Computed values

According to r2SCAN meta-GGA, Bi substituting for Te (next to 2 Cd and 2 Zn) in CdZn3STe3 (Pmm2) (1 in 12) has a cell spin magnetic moment of 1 μB and a max. atomic spin moment m_s of 0.248 μB.

According to HSE06 hybrid DFT, a substitutional Zn impurity at the Cu site in tetragonal TiCuAl (I4mm) (1 out of 9) has a substitutional energy of 0.07 eV.